gaseous toluene, C atom (bonded to H and 2 C; the highest in binding energy of 3 such; one of 2 alike), isolated molecule
functional: PBEsol ΔSCF on r2SCAN+rVV10 geometries
vacuum-referenced C 1s core-level binding energy calibrated against one experimental peak: 290.23 eV
C 1s binding energy shift relative to C bonded to 4 H in gas-phase CH4: -0.61 eV

a (110) superlattice of perovskite SrTiO3 and BaZrO3, 2 and 2 cation planes in turn, stress-free, space group P2, pseudocubic axes a ≤ b, single domain at 0 K and fixed strain
functional: r2SCAN+rVV10 with PBEsol's Born charges and ε∞
remark: this method missed its lab check; the cell is polar, so this may be a frozen ferroelectric's response; its symmetry isn't settled; omits the quantum motion that keeps real SrTiO3 non-polar
out-of-plane dielectric constant between fields of ±1 MV/cm: 60.3
field-induced out-of-plane polarization at 1 MV/cm: 5.25 μC cm⁻²
volumetric energy density on charging to 1 MV cm⁻¹ perpendicular to the layer planes: 2.62 J/cm³